Calculated properties

| Crystal | Space group | Case | Functional | Lowest optical phonon at the zone centre (negative if imaginary) [cm⁻¹] |
|---|---|---|---|---|
| La3Y3Bi3Te2Se | Cm | at 4 GPa | r²SCAN | 51.18 |